[vdW-DF-C09] PdNi, (100) film, about 13 Å thick ({111} on the underlying cubic axes), with Pt for the outermost Pd: density of states N(E) averaged over approximately EF ± 0.2 eV = 1.712 states/eV per atom, spin polarization around the Fermi energy = -75.12 %, largest atomic spin magnetic moment = 0.875 Bohr magnetons
[vdW-DF-cx] rhombohedral ZrTiCS (R3m, no. 160), (11-20) facet, 8.4 Å film: density of states N(E) averaged over approximately EF ± 0.2 eV = 0.514 states/eV per atom
[rev-vdW-DF2] Ta2C, (10-10)-cut slab, about 11 Å thick, with W for the outermost Ta: density of states N(E) averaged over approximately EF ± 0.2 eV = 0.572 states/eV per atom
[LDA] tetragonal LaCo2Ge2 (I4/mmm, no. 139), (100) facet, 4.0 Å film (remark: doubtful): density of states N(E) averaged over approximately EF ± 0.2 eV = 1.119 states/eV per atom
[PBE+D3(BJ)] fcc Ca (Fm-3m, no. 225), (110) facet, 5.9 Å film: density of states N(E) averaged over approximately EF ± 0.2 eV = 1.603 states/eV per atom
[r²SCAN] Cd (I4/mmm), (110) surface, 13.6 Å film: density of states N(E) averaged over approximately EF ± 0.2 eV = 0.294 states/eV per atom
[revPBE] NiAs-type CrTe (P63/mmc), (10-10) surface, 14.0 Å film: density of states N(E) averaged over approximately EF ± 0.2 eV = 0.541 states/eV per atom, spin polarization around the Fermi energy = 47.11 %, largest atomic spin magnetic moment = 4.038 Bohr magnetons
[GGA-PBE] hexagonal MoP (P-6m2, no. 187), (11-20) facet, 6.5 Å film: density of states N(E) averaged over approximately EF ± 0.2 eV = 0.783 states/eV per atom